Computed values

r²SCAN run on hexagonal La2O3 (space group P-3m1), Zn on La's site, net spin 1 μB at charge -2 and 0 μB at charge -3 (remark: one charge is never the lowest (negative U); the host also self-traps holes; such energies were too low in their lab check) finished: classical (Franck-Condon) emission energy for radiative hole capture at charge -3 = 2.20 eV
HSE06 (partly with r2SCAN force constants) + T-matrix and Boltzmann transport run on cubic diamond (C), substitutional Pt, N_defect = 1e20 cm^-3, charge state +2, free-carrier scattering omitted (remark: the same calculation in r2SCAN missed its lab check on dopants that give free carriers; from a small supercell, whose images affect the defect strongly) finished: phonon thermal conductivity degradation (T = 300 K) = 80 %, increase in inverse thermal conductivity at 300 K = 1.6 m K/kW
transition-state theory on r2SCAN-D4//PBE0-D3(BJ) run on gas-phase reaction HfCl3(NMe2) → HfHCl3 + MeN=CH2 (remark: not checked against measurements; the saddle lies below the separated products) finished: log10(k∞/s⁻¹) at 200 °C = -7.9, log10(k∞/s⁻¹) at 300 °C = -4.2, log10(k∞/s⁻¹) at 400 °C = -1.6
r2SCAN with HSE06 band edges run on α-Si₃N₄, Ti on the Si site, at the 6c position, 4 × N at ⟨d⟩ = 1.74 Å (remark: may be too deep; this method missed its lab check on levels) finished: ZPL energy for hole capture by the -1 charge state = 4.18 eV, relaxation energy for hole capture in charge state -1 = 0.73 eV, ⟨ħω⟩ (h⁺ capture, initial q = -1) = 106 meV, lower limit on the Huang–Rhys factor for hole capture by a center of charge -1 = 6.9, classical energy barrier for hole capture by multiphonon emission at charge -1 = 4.11 eV, emission linewidth at 300 K for hole capture by the -1 charge state = 0.66 eV
PBEsol on HSE06 geometries run on monoclinic ZrO₂, oxygen divacancy, charge -1, spin 1/2, on the O site with 4 Zr at a mean 2.21 Å and the O site with 4 Zr at a mean 2.21 Å, about Ci symmetry, nucleus: Zr with 7 O at 2.05 to 2.28 Å, 4.07 Å from the atom with the most spin, mean of 2 alike (remark: hardly checked against measurements for such a metal; much of the isotropic part may be the PAW potential's error; the isotropic part is numerically unsure by about 3 MHz; the orbital term is left out, and may be large; the isotropic part lacks core polarization) finished: a_iso(⁹¹Zr) = -2.59 MHz
r2SCAN+rVV10 run on H-passivated 4H-SiC(0001̄), neutral B atom on C's site, in-plane supercell area 0.98 nm² (remark: this method missed its lab check) finished: segregation energy from the fifth atomic layer to the top atomic layer (negative if favourable) = -0.32 eV, energy change on moving the solute from the fifth to the third atomic layer (negative if favourable) = -0.03 eV, segregation energy from the fifth atomic layer to the top atomic layer, with that site's H gone to the gas as ½ H2 (negative if favourable) = 0.74 eV
harmonic transition-state theory on r2SCAN+rVV10//rev-vdW-DF2 run on Nb(CH₃)₃Cl₂* + SiI₃* -> Nb(CH₃)₃Cl* + SiClI₃* on Si-terminated NbSi₂ (101̄2) (remark: the same calculation in rev-vdW-DF2 missed its lab check on barriers; only an estimate, as no saddle converged) finished: log10 of the forward reaction rate per site in s⁻¹ at unit coverages and 200 °C = 1.9, log10 of the forward reaction rate per site in s⁻¹ at unit coverages and 300 °C = 4.4, log10 of the forward reaction rate per site in s⁻¹ at unit coverages and 400 °C = 6.1, log10 kb (s⁻¹ per site, unit coverages) at 300 °C = 8.5
DD-PBE0 on r2SCAN geometries run on an extra Li atom in amorphous Si3N4, charge +1, Fermi level at mid-gap, mean over cells' lowest sites (remark: not checked against measurements; a learned potential made the glass; the guest binds to a flaw of the glass in some cells; the glass settled further in some cells) finished: E_sol (ref. free Li atom) = -3.12 eV